Relaxed structures from a DFT study of COH adsorbed on Al/Ru-terminated RuAl(110)

They can include metastable forms and reference structures, such as a clean host or a free molecule. Learned potentials proposed many of the starting structures, and made any amorphous part.

A slab (Al32CHORu32), relaxed in rev-vdW-DF2 with the first 32 atoms held:
67
Lattice="10.3674 0 0 -3.4558 9.7744 0 0 0 22.5" pbc="T T F"
Ru 0.864 1.222 6
Al 3.456 1.222 6
Ru 6.048 1.222 6
Al 8.639 1.222 6
Al 0 3.665 6
Ru 2.592 3.665 6
Al 5.184 3.665 6
Ru 7.776 3.665 6
Ru -0.864 6.109 6
Al 1.728 6.109 6
Ru 4.32 6.109 6
Al 6.912 6.109 6
Al -1.728 8.553 6
Ru 0.864 8.553 6
Al 3.456 8.553 6
Ru 6.048 8.553 6
Al 0 0 8.116
Ru 2.592 0 8.116
Al 5.184 0 8.116
Ru 7.776 0 8.116
Ru -0.864 2.444 8.116
Al 1.728 2.444 8.116
Ru 4.32 2.444 8.116
Al 6.912 2.444 8.116
Al -1.728 4.887 8.116
Ru 0.864 4.887 8.116
Al 3.456 4.887 8.116
Ru 6.048 4.887 8.116
Ru -2.592 7.331 8.116
Al 0 7.331 8.116
Ru 2.592 7.331 8.116
Al 5.184 7.331 8.116
Ru 0.86 1.224 10.208
Al 3.457 1.222 10.232
Ru 6.053 1.218 10.208
Al 8.64 1.222 10.219
Al 5.169 3.643 10.165
Al 0.005 3.661 10.21
Ru 2.587 3.669 10.208
Ru 7.774 3.673 10.222
Ru -0.87 6.109 10.222
Al 1.729 6.109 10.219
Ru 4.329 6.109 10.222
Al 6.914 6.111 10.232
Ru 0.869 8.549 10.208
Ru 6.051 8.546 10.222
Al -1.714 8.571 10.164
Al 3.452 8.555 10.21
Al 5.133 0.033 12.344
Ru -0.836 2.446 12.309
Al 1.778 2.406 12.343
Ru 4.367 2.509 12.303
Al -1.688 4.862 12.322
Ru 0.875 4.859 12.307
Al 0.028 7.297 12.35
Ru 2.587 7.357 12.308
Al 5.149 7.358 12.323
Ru -0.913 9.703 12.299
Ru 4.291 9.772 12.307
Al 10.328 0.013 12.35
Al 6.948 2.431 12.35
Al 3.435 4.917 12.351
Ru 6.047 4.882 12.386
Ru -2.587 7.335 12.399
C 6.915 6.1 13.639
O 6.928 6.116 14.974
H 6.399 5.361 15.318

A slab (Al32CHORu32), relaxed in rev-vdW-DF2 with the first 32 atoms held:
67
Lattice="10.3674 0 0 -3.4558 9.7744 0 0 0 22.5" pbc="T T F"
Ru 0.864 1.222 6
Al 3.456 1.222 6
Ru 6.048 1.222 6
Al 8.639 1.222 6
Al 0 3.665 6
Ru 2.592 3.665 6
Al 5.184 3.665 6
Ru 7.776 3.665 6
Ru -0.864 6.109 6
Al 1.728 6.109 6
Ru 4.32 6.109 6
Al 6.912 6.109 6
Al -1.728 8.553 6
Ru 0.864 8.553 6
Al 3.456 8.553 6
Ru 6.048 8.553 6
Al 0 0 8.116
Ru 2.592 0 8.116
Al 5.184 0 8.116
Ru 7.776 0 8.116
Ru -0.864 2.444 8.116
Al 1.728 2.444 8.116
Ru 4.32 2.444 8.116
Al 6.912 2.444 8.116
Al -1.728 4.887 8.116
Ru 0.864 4.887 8.116
Al 3.456 4.887 8.116
Ru 6.048 4.887 8.116
Ru -2.592 7.331 8.116
Al 0 7.331 8.116
Ru 2.592 7.331 8.116
Al 5.184 7.331 8.116
Ru 0.878 1.212 10.207
Al 3.469 1.236 10.215
Ru 6.061 1.214 10.207
Al 8.649 1.236 10.22
Al -0.011 3.65 10.212
Al 5.173 3.648 10.211
Ru 2.58 3.672 10.204
Ru 7.762 3.675 10.207
Ru -0.854 6.1 10.204
Al 1.737 6.123 10.225
Ru 4.325 6.105 10.231
Al 6.92 6.126 10.215
Al -1.741 8.537 10.211
Al 3.448 8.542 10.207
Ru 0.857 8.557 10.23
Ru 6.035 8.562 10.207
Ru 2.567 0.009 12.283
Al 5.174 0.008 12.343
Al 10.348 0.003 12.34
Al 1.735 2.448 12.34
Ru 4.325 2.447 12.318
Al 6.921 2.427 12.34
Ru -0.857 2.453 12.316
Al -1.727 4.895 12.34
Ru 0.844 4.859 12.285
Al 3.456 4.876 12.322
Ru 6.064 4.866 12.283
Ru -2.59 7.336 12.318
Al -0.012 7.328 12.321
Al 5.194 7.324 12.344
Ru 4.316 9.768 12.282
Ru 2.58 7.315 12.565
C 2.328 6.982 14.269
H 1.473 5.83 15.499
O 2.062 6.622 15.478
